According to r²SCAN, β-TaNO in P21/c (-2% biaxial strain in the (001) plane) has a longest center-to-vertex distance in the Ta coordination polyhedron of 2.181 angstrom and a perpendicular strain ε⊥ along the (001) normal of 1.552 %.
At the r²SCAN level, orthorhombic V3Ta2 in Fmmm, no. 69 shows a longest center-to-vertex distance in the Ta coordination polyhedron of 3.348 angstrom.
At the r²SCAN level, TaAu in Cmme shows a longest center-to-vertex distance in the Ta coordination polyhedron of 3.072 angstrom.
According to r²SCAN, InTaO4 in Cmmm (-1% uniaxial strain along [100]) has a longest center-to-vertex distance in the Ta coordination polyhedron of 2.026 angstrom and a mean lateral strain ε_lat of 0.172 %.
At the r²SCAN level, weberite-type TaLa3O7 in Cmcm, no. 63 shows a longest center-to-vertex distance in the Ta coordination polyhedron of 2.001 angstrom.
At the r²SCAN level, M'-yttrium tantalate in P2/c, no. 13 (-1% biaxial strain parallel to (010)) shows a longest center-to-vertex distance in the Ta coordination polyhedron of 2.201 angstrom and a perpendicular strain ε⊥ along the (010) normal of 0.976 %.
According to r²SCAN, orthorhombic Ru2WNbTa2 in Cmmm, no. 65 (P = 5 GPa) has a longest center-to-vertex distance in the Ta coordination polyhedron of 2.729 angstrom and a dilatation ΔV/V of -1.828 %.
According to r²SCAN, orthorhombic AlZnTa2 in Amm2, no. 38 (+1% biaxial strain parallel to (001)) has a longest center-to-vertex distance in the Ta coordination polyhedron of 3.040 angstrom and a perpendicular strain ε⊥ along the (001) normal of -0.805 %.
At the r²SCAN level, B-tantalum pentoxide (P = 3 GPa) shows a longest center-to-vertex distance in the Ta coordination polyhedron of 2.144 angstrom and a dilatation ΔV/V of -2.229 %.